DFT results

orthorhombic actinium rhodium silicide (AcRh2Si) (space group Cmcm) was studied in r²SCAN, where its distance between the nearest rhodium and silicon atoms equals 2.41 Å and its distance between the nearest actinium and rhodium atoms equals 3.07 Å.
HfCo2Au (space group P4/mmm) was studied in r²SCAN, where its Fermi-level DOS including spin-orbit effects equals 0.28 per eV per atom.